DFT results

rev-vdW-DF2 run on Ru(PF3) adsorbed on Al-terminated RuAl(100) finished: shortest Ru-Al distance (adsorbate Ru, surface Al) = 2.46 Å, shortest Ru(adsorbate)–Ru(surface) bond length = 2.92 Å, d(Ru–P) in the adsorbate = 2.20 Å, d(F–P) in the adsorbate = 1.60 Å